{"compound": "bare Ru(0001) surface versus a methylated amorphous SiO2 surface used to model SiOCH, with 2.8 Si-CH3 and 1.4 OH per nm²", "system": "initial uptake of (1-ethyl-1,4-cyclohexadiene)(ethylbenzene)ruthenium after the inhibitor bis(dimethylamino)dimethylsilane (100 Pa; a full layer wherever it stays), under 10 Pa of precursor", "method": "transition-state theory on r2SCAN+rVV10 (no better than guessing on published processes)", "remark": "this method missed its lab check on sticking probabilities; first steps on ideal surfaces, not a film's selectivity; one patch of a glass that a learned potential made; the slab may have a lower form; this approach missed its lab check on selectivity; uptake on Ru(0001) is rough; uptake on SiOCH may be too low", "lg of the substrate-to-substrate uptake rate ratio, Ru(0001) divided by SiOCH, T = 150 °C": -8.2}